First-principles data

Crystal; Space group; Case; Functional; Remark; Result; experiment
InN3SiZn; Cc, monoclinic; -; GGA-PBEsol; -; volume 12 Å³ per atom; -
ordered Cd0.25Mg0.75S; Cm, monoclinic; -; r²SCAN; -; hole mass (harmonic mean over directions) 0.972 m_e; -
Ga3AlP2SbAs; Cm; 3 + 3 superlattice; r²SCAN; -; "density 4.478 g/cm³; mean distance to the nearest neighbour 2.416 Å; lattice constant a 40.19 Å; lattice constant b 4.010 Å; lattice constant c 6.931 Å; β of the conventional cell 99.77 °"; -
HgGeSe2; -; sheet; HSE; -; computed smallest direct gap 0.617 eV; -
PtSeTe; -; 2D form, two layers, turned 180°, Te over Te; PBE+D3(BJ); doubtful; work function 4.9 eV; -
ordered CsSnI0.5Br2Cl0.5; P4/mmm, tetragonal; 2 + 2 superlattice; MS2; -; hole mass (harmonic mean over directions) 0.070 m_e; -
NiFe2Co; P-6m2; -; RPBE; -; magnetic moment 1.8 μB per atom; -
AgCuIn2S2Se2; C2, monoclinic; 1 + 1 superlattice; GGA-PBE; -; formation energy -0.4 eV per atom; -
ordered KCl0.5I0.5; C2/m, monoclinic; -; r²SCAN; -; computed band gap 4.8 eV; -
AgCu2Sn; P3m1; -; LAK; doubtful: it includes the strain energy of another functional's geometry; formation energy 0.4 eV per atom; -
gallium monoselenide; -; 2D form, two layers, parallel, Se over a hollow; PBE+D3(BJ); -; electron affinity 4.0 eV; -
CoGeNiSi; Pm, monoclinic; 2 + 2 superlattice; GGA-PBE; -; density of states within about 0.4 eV of the Fermi level 0.460 states/eV per atom; -
VWSi2C4; P3m1; 2 + 2 superlattice; GGA-PBE; -; volume 11 Å³ per atom; -
MgZnPI; Pc; 2 + 2 superlattice; GGA-PBEsol; -; "mean distance from Zn to its nearest neighbour 2.272 Å; mean distance from Mg to its nearest neighbour 2.439 Å"; -
alpha-iron(II) sulphate; Cmcm, orthorhombic; -; GGA-PBE; -; largest spin moment on one atom 3.614 μB; ordered moment = 4.1 μB (orthorhombic, for Fe, 4.2 K)
ordered MoSTe0.5Se0.5; P3m1, trigonal; 1 + 1 superlattice; HSE06@PBE; -; computed band gap 0.9 eV; -
BeBrCl; Ima2; 1 + 1 superlattice; PBE+D3(BJ); -; volume 24 Å³ per atom; -
ordered Mg0.5Cd0.5Se; P3m1, trigonal; -; GGA-PBE; -; computed band gap 1.3 eV; -
molybdenum(IV) telluride; -; 2D form, two layers, turned 180°, Te over Te; HSE06@PBE; -; electron affinity 3.4 eV; -
InGaSeTe; -; sheet, two layers, turned 180°, Se over In; PBE+D3(BJ); -; computed band gap 0.2 eV; -
manganese disulphide; -; 2D form, two layers, turned 180°, S over S; GGA-PBEsol; -; "density of states within about 0.2 eV of the Fermi level 0.361 states/eV per atom; spin polarisation near the Fermi level -19.82 %; largest spin moment on one atom 2.719 μB"; -
GeLaSi; P2/c, monoclinic; 2 + 2 superlattice; PET-MAD-S 1.6 (machine-learned potential); -; volume 23 Å³ per atom; -
PdPtTe2; P2_1/m, monoclinic; -; r2SCAN+rVV10; -; density of states within about 0.4 eV of the Fermi level 0.465 states/eV per atom; -
AsCd2H; P4/mmm, tetragonal; -; LDA (VWN); -; density of states within about 0.4 eV of the Fermi level 0.269 states/eV per atom; -